tetragonal Sr<sub>2</sub>GeAl<sub>7</sub> (space group P-4m2) / GGA-PBEsol / electrical resistivity at 300 K: 27 uOhm cm